Calculated properties

## bare α-Al2O3(0001), surface Al atom (bonded to 3 O, and to Cl of the adsorbate; 0.5 Å above the adsorbate-free surface's top heavy atom; one of 2 alike) beside the adsorbed product of the step HfCl3* → HfCl2* + Cl* (earlier: HfCl4 dissociates at its bond to Cl), coverage 0.73 per nm²
r²SCAN+rVV10 results
remark: the product may have lower forms
d_min(Al–O): 1.76 Å
max. Al-O bond distance: 1.77 Å
aluminum–chlorine bond distance to the adsorbate: 2.12 Å